{"compound": "Nd2Ti3O9", "space_group": "C2/c", "method": "r²SCAN", "density [g/cm³]": 5.55}
{"compound": "Rb6(TeO3)TeF2", "space_group": "R3m", "method": "r2SCAN with independent particles and HSE06's gap", "electronic permittivity by independent particles": 3.19, "Abbe number": 9.1, "spread of the onset of absorption between polarisations [eV]": 0.00, "limiting solar efficiency of a film 500 nm thick [%]": 2.7, "absorption coefficient at 589 nm [per μm]": 0.00}
{"compound": "RbCdSb", "space_group": "P6₃/mmc, #194", "method": "HSE06", "calculated band gap [eV]": 0.75}
{"compound": "AgBiP₂S₆", "space_group": "P312, #149", "method": "the Bethe-Salpeter equation (on r2SCAN's bands)", "binding energy of the lowest singlet exciton by the Bethe-Salpeter equation [eV]": 0.325, "height of the first bright exciton above the lowest singlet [meV]": 173, "separation of the lowest singlet from the first that isn't dark [meV]": 173, "total oscillator strength of the first bright exciton [per nm³]": 0.66, "best-polarised oscillator strength of the first bright exciton [per nm³]": 1.0, "height of the lowest singlet exciton above the lowest triplet [meV]": 47.3}
{"compound": "AuZnGe", "space_group": "F-43m, #216", "method": "LDA", "density [g/cm³]": 10.35, "states at Fermi level [per eV per atom]": 0.27}
{"compound": "MoTeO₅", "space_group": "P2₁, #4", "method": "at 0 K, r2SCAN+rVV10", "largest clamped Pockels coefficient r [pm/V]": 19.00, "largest clamped n³r [pm/V]": 202.5, "clamped n³r over the permittivity along the field in the best direction [pm/V]": 9.33}
{"compound": "K₂RuPbH₆", "space_group": "Fm-3m, #225", "method": "r2SCAN+rVV10", "formation energy [eV/atom]": -0.11}
{"compound": "Ta5AlC4", "space_group": "R-3m", "method": "r²SCAN", "formation energy [eV/atom]": -0.61}
{"compound": "KLiBe₂F₆", "space_group": "I4, #79", "method": "r2SCAN+rVV10", "lowest optical vibration at Γ [cm⁻¹]": 39, "highest vibration at Γ, with the longitudinal shift [cm⁻¹]": 990}
{"compound": "Na₂Be₃Al₂F₁₄", "space_group": "P1, #1", "method": "r2SCAN+rVV10", "lowest optical vibration at Γ [cm⁻¹]": 41, "highest vibration at Γ, with the longitudinal shift [cm⁻¹]": 1009}
{"compound": "Li2InPb2", "space_group": "I4/mmm", "method": "PBEsol with the coupling to phonons", "Sommerfeld coefficient γ [mJ/(mol K²)]": 6.97}
{"compound": "Pt₂AuH", "space_group": "P3m1, #156", "method": "r²SCAN", "formation energy [eV/atom]": 0.07}
{"compound": "La₂MgTl", "space_group": "Fm-3m, #225", "method": "r²SCAN", "energy above competing phases [meV/atom]": 32, "states at Fermi level [per eV per atom]": 0.99}
{"compound": "Pb2(CO3)Cl2", "space_group": "P4/mbm", "method": "r2SCAN+rVV10", "magnetic moment [μB/atom]": 0.00}
{"compound": "PbDyBiS₄", "space_group": "Pnma, #62", "method": "r²SCAN", "density [g/cm³]": 6.57, "energy above competing phases [meV/atom]": -3}
{"compound": "KLiWO4", "space_group": "Cc", "method": "HSE06", "calculated least direct gap [eV]": 6.53}
{"compound": "Na₆As₂S₇", "space_group": "R3, #146", "method": "r²SCAN", "magnetic moment [μB/atom]": 0.00}
{"compound": "LaCo₆Ni₆B₆", "space_group": "R-3m, #166", "method": "r²SCAN", "shear modulus [GPa]": 121.2, "Young's modulus [GPa]": 307}
{"compound": "LiAgO", "space_group": "Cmme, #67", "method": "r²SCAN", "formation energy [eV/atom]": -1.05}
{"compound": "ScGaO₃", "space_group": "R3c, #161", "method": "r²SCAN", "calculated band gap [eV]": 4.67}
{"compound": "BaFe2Se4", "space_group": "I4/m", "method": "r2SCAN, averaged at 300 K", "mean hole mass [mₑ]": 1.47}
{"compound": "orthorhombic palladium monogermanide", "system": "wavelength: 633, thickness: 10", "method": "PBEsol, from the optical spectrum", "plasma energy of the free electrons [eV]": 5.04}
{"compound": "MgPd2Cd", "space_group": "P4/mmm", "method": "PBEsol", "phonon-limited resistivity at 300 K along the best direction [μΩ cm]": 2.78, "ratio of the highest to the lowest resistivity by direction": 1.67, "phonon-limited resistivity at 77 K by Ziman's formula [μΩ cm]": 0.72, "rise of the phonon-limited resistivity with temperature at 300 K [% per K]": 0.35, "Drude lifetime of the electrons at 300 K [fs]": 28.0, "plasma energy in PBEsol [eV]": 6.79}
{"compound": "Bi(CO₃)F", "space_group": "Amm2, #38", "method": "HSE06", "remark": "without LO-TO splitting", "highest zone-center phonon [cm-1]": 1502}